DFT results

crystal & symmetry & method & formation enthalpy [eV per atom] \\
\hline
Sc3CSe2 & C2/m & r²SCAN & -1.55 \\
intermetallic Mn$_{6}$Rh$_{5}$Pt & Immm & r²SCAN & -0.47 \\
KGdP$_{2}$O$_{7}$·2H$_{2}$O & P2$_{1}$/c & r²SCAN & -2.23 \\
intermetallic ScMnRuAl & F$\bar{4}$3m & r²SCAN & -0.52 \\
intermetallic Y$_{6}$IrCu$_{5}$ & Cmmm & r²SCAN & -0.35 \\
Bi$_{2}$HgPdO$_{6}$ (bismuth mercury palladium oxide) & R3 & r²SCAN & -0.81 \\
Sr$_{3}$Sb$_{2}$O & Pbam & r2SCAN+rVV10 & -1.75 \\
intermetallic Mg$_{6}$Pd$_{5}$Au & Cmmm & r²SCAN & -0.70 \\